Simulation summary

Ti3Ir2Ge3 [P-62m, no. 189] by optB88-vdW (remark: doubtful: it includes the strain energy of another functional's geometry) => ΔE_f -0.56 eV atom⁻¹
Cd4Zn3SeTe6 [R3m, no. 160], Bi_Te defect (site 3 of 6), 1/18 substitution by r2SCAN+rVV10 (remark: doubtful: the moment doesn't fit the electron count, so bands are partly filled on this k-mesh) => M_tot per cell 0.556 Bohr magnetons, largest local spin magnetic moment μ_spin 0.117 Bohr magnetons